DFT results

A (10-1) slab of Mg4N4Ti (space group #2) was studied in r²SCAN, where its depth of the valence band maximum below the vacuum level in semilocal DFT equals 4.33 eV and its semilocal electron affinity χ = E_vac − EC equals 2.11 eV.